{"compound": "4H-SiC", "space_group": "P63mc, #186", "system": "complex formed by B substituting for C and F substituting for C, 4H polytype, 0 charge state, C site with 4 Si neighbors at 1.89 Å", "method": "DFT (r2SCAN)", "remark": "such values missed their lab check; the frozen core may make Si's shifts 10 to 20% too large", "initial-state chemical shift of the silicon 2p binding energy for one atom 1.7 Å from the centre of the defect, referenced to the perfect lattice [eV]": -0.63, "initial-state EB(defective) − EB(pristine) for Si 2p, averaged over 2 atoms 2.3 Å from the defect center [eV]": -0.65, "initial-state EB(defective) − EB(pristine) for Si 2p, averaged over 2 atoms 2.4 Å from the defect center [eV]": 1.11, "initial-state chemical shift of the silicon 2p binding energy for one atom 2.9 Å from the centre of the defect, referenced to the perfect lattice [eV]": 0.12, "initial-state chemical shift of the silicon 2p binding energy for one atom 3.3 Å from the centre of the defect, referenced to the perfect lattice [eV]": -0.05, "initial-state chemical shift of the silicon 2p binding energy for one atom 3.5 Å from the centre of the defect, referenced to the perfect lattice [eV]": -0.59}
{"compound": "reactant-side complex (gas-phase ligand exchange, BCl3 + Al(C2H5)3 → BCl2CH2CH3 + Al(C2H5)2Cl)", "system": "2S+1 = 1", "method": "ωB97X-D3(BJ)", "B–Cl distance (bond broken in the reaction) [Å]": 1.76, "B–Cl Mayer BO (bond cleaved in the reaction)": 1.19, "Al–C distance (bond broken in the reaction) [Å]": 1.97, "Al–C Mayer BO (bond cleaved in the reaction)": 1.02, "r(B–C) for the bond made in the reaction [Å]": 3.32, "Mayer bond order for the boron–carbon bond established in the course of the reaction": 0.00}
{"compound": "Si(100)-(2×1) with the dangling bond of every dimer atom saturated by one Cl", "system": "surface Si atom (bonded to Cl and 2 Si, and to Cl of the adsorbate; 2.0 Å below the adsorbate-free surface's top heavy atom) beside reacted Cl2 (split into 2 × Cl (on Si)), at a coverage of 0.85/nm²", "method": "r2SCAN ΔSCF on r2SCAN+rVV10 geometries", "remark": "other products may be lower", "Si 2p3/2 BE (vs. E_vac of the adsorbate-free surface, one-point calibration to experiment) [eV]": 106.65, "XPS chemical shift of Si 2p3/2 from the substrate component [eV]": 1.72, "initial-state contribution to the Si 2p3/2 core-level shift relative to the substrate peak [eV]": 1.28, "final-state term of ΔEB(Si 2p3/2) relative to the substrate peak [eV]": 0.44}
{"compound": "slab model of the orthorhombic Pca21 HfO2 (110) surface (free-standing, 8 cation layers)", "system": "top and bottom surfaces each with 1 adsorbed HF per 36 Å² cell, polar direction c", "method": "r2SCAN+rVV10", "remark": "not checked against measurements; sensitive to the arrangement of H; the k-mesh can miss a band edge", "bulk-referenced electron affinity (average of the two surfaces) [eV]": 2.64}
{"compound": "orthorhombic Ba-Pt-Cd compound BaPtCd2", "space_group": "Cmcm, #63", "system": "structure optimized with r2SCAN, axes chosen so that b > c > a", "method": "r2SCAN + SOC + Boltzmann transport with a constant mean free path", "remark": "the same calculation in r2SCAN missed its lab check; a component's sign depends on the scattering that is assumed; so anisotropic that a polycrystal's value can lie far from the mean", "295 K ordinary Hall coeff. (low field, B along a, − for electrons, + for holes) [×10⁻¹⁰ m³/C]": 6.37, "normal Hall coefficient at 295 K (low field along b, negative for n-type conduction) [×10⁻¹⁰ m³/C]": -0.065, "low-field ordinary RH (295 K, H ∥ c) [×10⁻¹⁰ m³/C]": -1.54, "direction-averaged ordinary low-field Hall coefficient RH at 295 K (negative for electrons) [×10⁻¹⁰ m³/C]": 1.59}
{"compound": "a regular Ga-O bond near the interface of amorphous Al2O3 on amorphous InGa3Zn2O8", "system": "0.9 Å into the amorphous InGa3Zn2O8 from interface 2, total charge 0, reaction: Ga-O + H2 → Ga-H + H-O", "method": "r2SCAN + transition-state theory with a kT/h prefactor", "remark": "one path at one site in one model; not checked against measurements", "log10 of the ZPE-corrected forward rate constant in s⁻¹ at 125 °C": 0.8, "log10 of the ZPE-corrected forward rate constant in s⁻¹ at 400 °C": 6.0, "log10(k_rev/s⁻¹) with zero-point energy correction at 125 °C": 10.6, "log10(k_rev/s⁻¹) with zero-point energy correction at 400 °C": 11.8}
{"compound": "SiClI3 adsorbed on C49 TiSi2(021) with Si termination (a < c < b setting)", "method": "rev-vdW-DF2", "remark": "this method missed its lab check on binding energies; some starts fell apart, so it may be short-lived", "adsorption Gibbs free energy ΔG_ads(T, p) at T = 200 °C and p = 10 Pa, harmonic approximation [eV]": 0.76, "adsorption Gibbs free energy ΔG_ads(T, p) at T = 300 °C and p = 10 Pa, harmonic approximation [eV]": 1.03, "adsorption Gibbs free energy ΔG_ads(T, p) at T = 400 °C and p = 10 Pa, harmonic approximation [eV]": 1.29}
{"compound": "gas-phase abstraction reaction of MoO2I2 with CH3 to give MoO2I and CH3I", "method": "ωB97M-V//ωB97X-D3(BJ)", "remark": "this method missed its lab check on transition metals' reaction enthalpies", "heat of reaction ΔH at 298 K [kJ mol⁻¹]": 26.5, "Gibbs free energy change for the reaction at 100 °C and 1 bar [kJ mol⁻¹]": 17.1, "Gibbs free energy change for the reaction at 200 °C and 1 bar [kJ mol⁻¹]": 14.9, "Gibbs free energy change for the reaction at 300 °C and 1 bar [kJ mol⁻¹]": 12.9, "Gibbs free energy change for the reaction at 400 °C and 1 bar [kJ mol⁻¹]": 11.0}